With HSE06, we obtain for Sb substituting for Sn in MgSnN2 [I-42d, tetragonal] a transition level above valence band (+1/0) of 2.15 eV and a transition level below conduction band (+1/0) of 0.03 eV.
With r2SCAN+rVV10 with HSE06 band edges, we obtain for a vacant Cd site in ordered Cd0.5Zn0.5Te [P3m1, trigonal] (in the growth regime where the defect forms most readily) a formation energy with Fermi level at valence band top (charge +2) of 2.08 eV, a formation energy with Fermi level at valence band top (charge 0) of 1.88 eV, a formation energy with Fermi level at valence band top (charge -1) of 1.89 eV and a formation energy with Fermi level at valence band top (charge -2) of 2.31 eV.
Calculations on La substituting for Ca in Ca2AgBiS4 [Fmm2, orthorhombic] with r2SCAN with HSE06 band edges yield a transition level above valence band (+1/0) of 1.31 eV and a transition level below conduction band (+1/0) of 0.00 eV.
Calculations on N on S's site in BiCuS2 [Pnma] (site 4c at 0.38 0.25 0.68, in the growth that favours it most) with r2SCAN+rVV10 with HSE06 band edges (remark: further charges may be stable) yield a formation energy with Fermi level at valence band top (charge +1) of 3.26 eV and a formation energy with Fermi level at valence band top (charge -1) of 3.14 eV.